Computed values

distorted cubic TaN(100) without adsorbates, surface N atom (bonded to 5 Ta, and to Si of the adsorbate; 0.6 Å below the adsorbate-free surface's top heavy atom) beside intact adsorbed SiH4, coverage 0.65 per nm²
functional: r2SCAN+rVV10
remark: the thin slab distorts; the surface is metastable, as it has a lower form; at best metastable, as a reacted form is lower
smallest bonded N–Ta distance: 2.25 Å
d_max(N–Ta): 2.48 Å
substrate–adsorbate bond distance d(N–Si): 1.74 Å